In the lab, LaCl3 (P63/m) shows a formation enthalpy of -1071.1 kJ/mol (298.15 K).
Task: estimate the DFT-r2SCAN result for hexagonal LaCl3.
Answer: energy of formation -2.79 eV per atom

Task: estimate the optB86b-vdW result for a 2D slab of WSeTe (two layers, turned 180°, Te over a hollow) (remark: doubtful).
Answer: electron affinity 4.55 eV

Task: estimate the GLLB-SC result for a 2D slab of GeBi2Te4.
Answer: calculated smallest direct gap 1.922 eV

Q: What does PBE+D3(BJ) give for a 2D slab of Sb2Se2Te (two layers, turned 180°, Se over Se)?
A: The calculated band gap is 0.66 eV.

Task: estimate the HSEsol result for a sheet of Bi2Te3 (two layers, turned 180°, Te over Te).
Answer: calculated band gap 1.16 eV

Task: estimate the DFT-r2SCAN result for aluminum indium gallium arsenide (AlInGa2As4) in P-4m2, tetragonal (1 + 1 superlattice).
Answer: calculated band gap 0.90 eV

Task: estimate the DFT-PBEsol result for ZnSiN2 in P3m1.
Answer: volume 10.5 Å³ per atom

Q: What does PBE+D3(BJ) give for a sheet of Sb2Se3 (two layers, turned 180°, Se over a deeper Se)?
A: The lattice constant a is 4.006 Å, the mean distance to the nearest neighbour is 2.832 Å, the height between the outermost atoms is 16.44 Å and the spacing of the two layers' centres is 9.557 Å.

Q: What does DFT-PBE give for InGaPSb in Pmm2, orthorhombic?
A: The density is 4.982 g/cm³, the mean distance to the nearest neighbour is 2.559 Å, the lattice constant a is 4.253 Å, the lattice constant b is 4.316 Å, the lattice constant c is 6.124 Å and the mean distance from Sb to its 4 nearest neighbours is 2.730 Å.

Task: estimate the MACE-MPA-0 (machine-learned potential) result for Li6O2BrCl in P4/mmm, tetragonal (2 + 2 superlattice).
Answer: energy of formation -1.84 eV per atom

Q: What does RPBE give for Hf3Ti in P4/mmm (remark: doubtful: it includes the strain energy of another functional's geometry)?
A: The energy of formation is 0.10 eV per atom.

Q: What does rev-vdW-DF2 give for Sn2Ge2S3Se4Te in P3m1, trigonal (4 + 4 superlattice)?
A: The volume is 23.9 Å³ per atom.